formula  system  functional  remark  O 1s binding energy shift without final-state effects, relative to the O average in the defect-free film [eV]  O 1s binding energy shift without final-state effects, relative to the same atom in the absence of the defect [eV]
amorphous In-Ga-Zn oxide (In:Ga:Zn = 2:1:3)  O atom (bonded to 2 In and 1 Zn; 2.64 Å from the defect) at interstitial H (charge -1; as a hydroxyl; nearest metals Ga at 2.3 Å, Zn at 2.6 Å, Ga at 2.6 Å, In at 2.8 Å and In at 2.8 Å)  DFT (r2SCAN)  not checked against measurements; a learned potential made the glass; metals trap two of the electrons, and in HSE06 such forms are almost never as stable as charge +1; includes a lasting rearrangement of the glass; without the cell's charged background, about 0.2 eV higher per unit of positive charge; with the core hole its sign may differ  -0.38  0.00
amorphous indium zinc oxide with an atomic In:Zn ratio of 1:5  O atom (bonded to 4 Zn; 3.65 Å from the defect) at interstitial H (charge +1; as a hydroxyl; nearest metals Zn at 2.3 Å, Zn at 2.4 Å, Zn at 2.6 Å, Zn at 2.7 Å and Zn at 2.8 Å)  DFT (r2SCAN)  not checked against measurements; a learned potential made the glass; includes a lasting rearrangement of the glass; without the cell's charged background, about 0.2 eV higher per unit of positive charge; with the core hole its sign may differ  0.19  0.35